Au(110) on top of CsCl(110); r2SCAN+rVV10; minimum atom–atom distance between film and substrate: 2.67 Å; interface dipole Δ: 1.92 eV
InSb(110)/BaZnO$_2$(10-10) heterointerface; r2SCAN+rVV10 with HSE06 band edges; hole barrier from InSb into BaZnO$_2$: 2.34 eV; electron barrier from BaZnO$_2$ into InSb: -1.55 eV
(001)-oriented monoclinic NbV$_2$W$_7$ surface in P2/m, no. 10; r2SCAN; surface energy σ: 3.36 J/m2
junction between PbTiO$_3$ and NaTa$_{0.5}$Sb$_{0.5}$O$_3$, (001) orientation, at the in-plane lattice constant of NaSbO$_3$; a dielectric-dependent hybrid + spin-orbit coupling (remark: this method failed a lab check: barrier for electrons); electron barrier from PbTiO$_3$ into NaTa$_{0.5}$Sb$_{0.5}$O$_3$: 1.23 eV